DFT results

compound & case & method & remark & result \\
\hline
Si$_{0.5}$Ge$_{0.5}$(100) surface with OH bound to the Si atom and H to the Ge atom of each dimer, on alternating sides of the row & F atom (bonded to Si of the surface; F-surface Si 1.63 Å) of reacted SF6 (split into F4S (with no bond to the surface) and 2 × F (on Si)), θ = 0.82 nm⁻² & r2SCAN ΔSCF on r2SCAN+rVV10 geometries & its lab check passed, but had no case like this; one random arrangement of the alloy; other products may be lower & BE(F 1s) relative to E$_{vac}$ of the surface prior to adsorption (single-line experimental calibration) 690.20 eV \\
reaction Ir(C2H4)2(acac)* + O* → Ir(CH3C(O)CC(CH3)O)(C2H4)2* + OH* on Ir(111) precovered with 7.4 O per nm² & 1.61 nm² cell, acac: acetylacetonate & harmonic transition-state theory on rev-vdW-DF2 & this method missed its lab check on clean surfaces' barriers; may be too fast, as any rise to the separated fragments isn't counted & log₁₀(k$_1$/s⁻¹), forward step, per site with θ = 1 for each adsorbed reactant, T = 200 °C 0.1; log₁₀(k$_1$/s⁻¹), forward step, per site with θ = 1 for each adsorbed reactant, T = 300 °C 2.4; log₁₀(k$_1$/s⁻¹), forward step, per site with θ = 1 for each adsorbed reactant, T = 400 °C 4.0 \\
heterobilayer of ZrSSe over ZrS$_2$, stacked AbC CaB, with atomic planes Se, Zr, S from the bottom up in the upper layer & sites labeled bottom to top, uppercase for anions and lowercase for cations, strained to the same lattice parameter & rev-vdW-DF2 & not checked against measurements; sensitive to the choice of valence shells & stacking energy relative to AbC AbC 82.62 meV per unit cell; interlayer distance between facing atomic planes 3.524 Å \\
corundum (aluminium oxide) & complex of substitutional Hf on the Al site and a vacant Al site, charge +1, spin 3/2, about C1 symmetry, nucleus: O with 4 Al at 1.88 to 2.05 Å, 5.12 Å from the atom with the most spin & HSE06 hybrid DFT & the ground state is unsure & oxygen-17 hyperfine interaction tensor eigenvalue closest to zero 0.62 MHz; principal component of A(¹⁷O) with the second-largest magnitude 0.69 MHz; principal component of A(¹⁷O) with the largest absolute value -33.3 MHz; core correction A$_{1c}$ to the ¹⁷O Fermi-contact hyperfine coupling 9.41 MHz \\
atomic B on the stepped Rh(211) surface & boron coverage of 1.4 nm⁻², most stable position & rev-vdW-DF2 & - & Δr$_{max}$ (host atoms) 0.13 Å; host-lattice distortion energy E$_{dist}$ 0.21 eV \\
bare β-Mo2N(001) & ordered monolayer of the thiol C8H18S (R-SH → RS* + ½ H2, R = octyl), 3.69 molecules per nm², 2 per cell & optB88-vdW on rev-vdW-DF2 geometries & this kind of calculation missed its lab check; r2SCAN+rVV10's magnetism here may be an artefact; such changes were mostly too negative; noisy by about 0.05 eV & ΔΦ -0.95 eV \\
wet-etch step hydrolysing the Ge-H bond of GeH$_2$(GeH$_3$)-H (Ge cluster model) with water and assisting NH$_3$ & 3 more waters included explicitly, 1 mol dm⁻³ etchant, proceeds directly with no adduct & ωB97M-V/SMD//B3LYP-D4 & this method missed its lab check & Gibbs energy change ΔG for forming the prereaction complex from the separated reactants at 25 °C 28.5 kJ/mol; Gibbs free energy of activation for Ge–O bond formation, Ge–H bond cleavage and H transfer at 25 °C relative to the separated reactants 149.9 kJ/mol; relative free energy of the product complex (PC) at 25 °C, with the sum of the isolated reactants set to zero 30.9 kJ/mol \\
interstitial hydrogen in amorphous indium tungsten zinc oxide (In:W:Zn = 3:1:2) & 155-atom supercell, sample 1, E$_F$ at the CBM, referenced to ½H$_2$ & HSE06 (relaxed in HSE06) & a learned potential made the glass; not checked against measurements; includes a lasting rearrangement of the glass & formation energy of the charge -1 defect at its most stable site as an OH group with two electrons trapped alongside -0.49 eV \\